| compound | space group | case | functional | calculated energy band gap [eV] | measured |
|---|---|---|---|---|---|
| BeHg3TeS3 | Amm2, no. 38 | - | SCAN | 0.2 | - |
| C3H7NO2 | P-1, no. 2 | at 2 GPa | LDA | 5.3 | - |
| CdPb4S5 | I4/mmm, no. 139 | -1% uniaxial strain along [100] | LAK | 1.1 | - |
| Ge3S5Se | R3 | - | sX-LDA | 0.8 | - |
| CaLaSe2 | P4/mmm, no. 123 | +0.75% biaxial strain in the (001) plane | HSEsol+SOC | 0.0 | - |
| Ag4TeF2 | I4/mmm, no. 139 | - | LDA | 1.3 | - |
| TaNbNi2Si2 | Pmn2_1, no. 31 | at 4 GPa | HISS | 0.0 | - |
| GeSiO4 | P-421m | +1.6% biaxial strain in the (001) plane | HSE06@PBE | 4.9 | - |
| melanothallite (Cu2OCl2) | - | - | HSE06 | 0.0 | - |
| SiO2 | I41/amd | - | DD-PBE0 | 10.1 | SiO2 (phase not stated): band gap = 8.8 eV |
| LaPtAu2 | C2/c, no. 15 | - | N12-SX | 0.0 | - |
| MnSn3O8 | R-3m, no. 166 | on the lattice of MnPt3O8 | rev-vdW-DF2 | 1.7 | - |
| potassium hydroxide (KOH) | R3m, no. 160 | - | GW (G0W0 from PBE) | 6.3 | - |
| Cs2Rb2Ag2PAs | Pm, no. 6 | - | OFR2 | 1.2 | - |
| C4H9NO2Se | P-1, no. 2 | on the lattice of C4H9NO2S | GW (G0W0 from PBEsol) | 6.6 | - |
| cubic double perovskite Ba2CdOsO6 | - | - | PBEsol+SOC | 0.0 | - |